DFT results

## tin dioxide (Fd-3m)
r2SCAN results
bulk elastic modulus: 88 GPa
measured: SnO2 (rutile, P42/mnm): bulk modulus = 212.31 GPa (298 K, adiabatic, Hill average from single-crystal constants, ultrasonic pulse)

## Cd₂GeSiP₄ (I-4)
r2SCAN results
bulk elastic modulus: 78 GPa

## La₃FeO₆ (Cmc2₁)
r2SCAN+U+rVV10 results
bulk elastic modulus: 128 GPa

## MgZnSi₂As₄ (I-4)
r2SCAN results
bulk elastic modulus: 71 GPa